ScNaInHg in P4/nmm was studied in GGA-PBE, where its density of states within about 0.2 eV of the Fermi energy equals 0.563 states/eV per atom.

HfZrN2 in P-3m1 was studied in r²SCAN (remark: doubtful), where its density of states within about 0.2 eV of the Fermi energy equals 0.281 states/eV per atom.

Within GGA-PBE, NbW2PdSi5 in #8 is found to have a density of states within about 0.2 eV of the Fermi energy of 0.438 states/eV per atom.

Within LDA, Zr2CoAg in #38 ((010)-plane biaxial strain: -1%) is found to have a density of states within about 0.2 eV of the Fermi energy of 0.897 states/eV per atom and a ⟨vF⟩ of 2.210 10⁵ m/s.